First-principles data

When the dissociation of adsorbed MoO2I2 into adsorbed MoO2I and I on O-precovered Mo(321) (10.8 O atoms per nm²) (1.11 nm² cell) is calculated with rev-vdW-DF2 (remark: this method missed its lab check on clean surfaces' barriers; the layer rearranges into a higher form than its reference, and a lower one may exist; it may split as it lands), the E_TS − E_IS, with the adsorbed reactant as initial state is 0.44 eV.
When Ir(acac)(CO)2(ads) → Ir(CH3C(O)CC(CH3)O)(CO)2(ads) + H(ads) on Ir(211) at a preadsorbed O coverage of 7.7 nm⁻² (1.82 nm² cell, acac: acetylacetonate) is calculated with rev-vdW-DF2 (remark: this method missed its lab check on clean surfaces' barriers; an adsorbed state may be short-lived; it may split as it lands), the E_TS − E_IS, with the adsorbed reactant as initial state is 1.18 eV.